Calculated properties

Compound & Case & Theory & Remark & Peak cross-section of the O K-edge absorption (1st of 2 peaks) [Mb] & Peak cross-section of the O K-edge absorption (2nd of 2 peaks) [Mb] \\
\hline
low-density amorphous InGaZnO4 (5.24 g/cm³) & O atom (neighbours Ga at 1.89 Å (which has 5 O), In at 2.16 Å (5 O), In at 2.26 Å (5 O), In at 2.26 Å (6 O)), defect-free, quenched sample 6, 1 eV broadening, energy scale calibrated to ZnO's measured peak & r2SCAN with half a core hole & not checked against measurements; a learned potential made the glass & 0.95 & 1.17 \\